Simulation summary

monoclinic Cs3PuO4(OH)2·3H2O (C2/c) | r2SCAN meta-GGA | E_form: -1.61 eV/atom
rhombohedral AlCFe3 (R-3m) | r2SCAN meta-GGA | E_form: -0.03 eV/atom
orthorhombic IMnSe (Pmmn) | r2SCAN+rVV10 | E_form: -0.68 eV/atom
FeNiCu2 (Pmm2) | r2SCAN meta-GGA | E_form: 0.04 eV/atom
triclinic C22H32CdN12O10 (P-1) | r2SCAN+rVV10 | E_form: -0.36 eV/atom
tetragonal Cs3F7Ru (P4/mbm) | r2SCAN meta-GGA | E_form: -2.66 eV/atom
orthorhombic AgNpScSe4 (Imma) | r2SCAN+rVV10 | E_form: -1.41 eV/atom
tetragonal AcB2CoFe (I-4m2) | r2SCAN meta-GGA | E_form: -0.25 eV/atom
Na4Tm3ScTe8 (R-3m) | r2SCAN+rVV10 | E_form: -1.51 eV/atom
CsRbTl2F4 (P2/m) | r2SCAN meta-GGA | E_form: -2.33 eV/atom
triclinic C5H7N3O2 (P-1) | r2SCAN+rVV10 | E_form: -0.23 eV/atom
B2S3 (Cc) | r2SCAN meta-GGA | E_form: -0.42 eV/atom [lab value: B2S3 (phase not stated): formation enthalpy -57 kcal/mol (298 K)]